Simulation summary

A Zn atom (bonded to 4 O at 1.97 to 2.02 Å) in a-InGaZnO₄ at a low density of 5.53 g/cm³ (defect-free quenched configuration #8) was studied in r²SCAN (remark: such values missed their lab check; a learned potential made the glass), where its quadrupole coupling C_Q of ⁶⁷Zn equals -18.1 MHz and its field-gradient asymmetry η equals 0.33.